First-principles data

Crystal, Symmetry, Functional, Result
Rb2AuSn, I-42m, DFT (PBE), ρ_calc 4.13 g cm⁻³; energy relative to the most stable decomposition products 25 meV atom⁻¹; cohesive energy Ec 2.20 eV atom⁻¹
RhSr2H5, No. 107, DFT (r2SCAN), magnetic moment 0.00 Bohr magnetons per atom